First-principles data

DFT (LDA) run on GaAlNAs (R3m), S substituting for As, 1 in 7 finished: substitutional energy = -1.9 eV
DFT (PBEsol) run on C4 Mo1 Si2 W1 (P3m1), Al(Si) (site 1 of 2), 1 in every 8 substituted finished: substitutional energy = 0.8 eV
revPBE+D3(BJ) run on Sn2CGe (Cm), B substituting for Sn (next to 1 C), 1 in 18 (remark: doubtful: it includes the strain energy of another functional's geometry) finished: substitutional energy = 0.0 eV
SevenNet-l3i5 (machine-learned potential) run on rock-salt HfN (Fm-3m), S substituting for N, 1 in 27 finished: substitutional energy = 1.9 eV
DFT (r2SCAN) run on ordered In0.5Al0.5N (R3m), O(N) (next to 1 Al and 3 In), 1 in every 14 substituted (remark: doubtful: it includes the strain energy of another functional's geometry) finished: substitutional energy = -2.0 eV
SCAN run on Ge2SiC3 (Cm), Sb substituting for Ge (3-fold site), 1 in 12 (remark: doubtful: it includes the strain energy of another functional's geometry) finished: substitutional energy = 2.4 eV
DFT (r2SCAN) run on ordered Ge1.5Si1.5N4 (R3), C(N) (next to 3 Si), 1 in every 16 substituted (remark: doubtful: it includes the strain energy of another functional's geometry) finished: substitutional energy = 2.7 eV
DFT (PBEsol) run on Mg2 O3 Zn1 (Immm), H(O) (site 1 of 2), 1 in every 15 substituted finished: substitutional energy = 6.2 eV
WC run on AlBN2 (P3m1), Ge substituting for Al, 1 in 9 (remark: doubtful: it includes the strain energy of another functional's geometry) finished: substitutional energy = 4.9 eV
DFT (PBE) run on Ba1 Pt2 S3 (P41212), Sr(Ba), 1 in every 4 substituted finished: substitutional energy = 0.3 eV
DFT (r2SCAN) run on Ba1 I1 O2 Sc1 (C2/c), Se(I), 1 in every 6 substituted (remark: doubtful: it includes the strain energy of another functional's geometry) finished: substitutional energy = 2.2 eV
MACE-MPA-0+D3(BJ) (machine-learned potential) run on zinc-blende InSb (F-43m), Pb substituting for In, 1 in 16 finished: substitutional energy = 0.7 eV
DFT (PBEsol) run on Al1 Na1 Si1 (P4/nmm), Ge(Si), 1 in every 8 substituted finished: substitutional energy = -0.3 eV
DFT (PBE) run on Al1 Ga2 P3 (P3m1), Si(Ga) (site 1 of 2), 1 in every 8 substituted (remark: doubtful: it includes the strain energy of another functional's geometry) finished: substitutional energy = 1.3 eV
DFT (PBE) run on B2 C4 Li1 (Cmmm), N(B), 1 in every 8 substituted finished: substitutional energy = -2.4 eV
r2SCAN+rVV10 run on ordered In0.5Ga0.5S (P63mc), Pb(In), 1 in every 8 substituted (remark: doubtful: it includes the strain energy of another functional's geometry) finished: substitutional energy = 1.9 eV